First-principles data

crystal & system & functional & remark & lower limit of log10 of the uptake rate on Mo(110) over that on hydroxylated Si3N4 (400 °C) & lower limit of log10 of the uptake rate on Mo(110) over that on hydroxylated Si3N4 (550 °C) & upper limit of log10 of the uptake rate on Mo(110) over that on hydroxylated Si3N4 (400 °C) & upper limit of log10 of the uptake rate on Mo(110) over that on hydroxylated Si3N4 (550 °C) \\
\hline
uncovered Mo(110) compared with OH/NH-terminated β-Si$_{3}$N$_{4}$(0001) (6.0 and 6.0 per nm² respectively) & initial uptake of MoCl5 after the inhibitor butanal (100 Pa; a full layer wherever it stays), precursor partial pressure 10 Pa & transition-state theory on rev-vdW-DF2//r²SCAN+rVV10 (no better than guessing on published processes) & this method missed its lab check on sticking probabilities; first steps on ideal surfaces, not a film's selectivity; the limits are for a further step that takes 1 s or no time; the slab has a lower form; this approach missed its lab check on selectivity; uptake on Mo(110) is rough; uptake on hydroxylated Si3N4 may be too high & -3.0 & -5.0 & 0.7 & 0.5 \\